Calculated properties

Si(111) slab with a single H atom adsorbed on every top-layer atom, band of the bend of SiH bonded to three Si (mixed with the symmetric Si-C stretch of CH3 bonded to Si; 9 modes per cell) at the reacting site after the step Si-H* + SiMe3(NMe2) → Si-SiMe3* + HNMe2, slab model with a cell area of 1.2 nm² / rev-vdW-DF2 (remark: not checked against measurements; the product may have lower forms) / integrated IR absorption intensity per cell, polarised along the surface normal: 5.4 km/mol
α-cristobalite SiO2(101) with 4.9 single silanols per nm², band of the C-C stretch of CH2 bonded to C and Si (mixed with the C-C stretch of CH3 bonded to C; skeletal bend at Si bonded to C and three O; the higher in wavenumber of 2 such; one mode per cell) at the reacting site after the step O-H* + Si(nPr)(OMe)3 → O-Si(nPr)(OMe)2* + MeOH, 1.6 nm² cell / rev-vdW-DF2 (remark: not checked against measurements; the product may have lower forms) / integrated IR absorption intensity per cell, polarised along the surface normal: 0.4 km/mol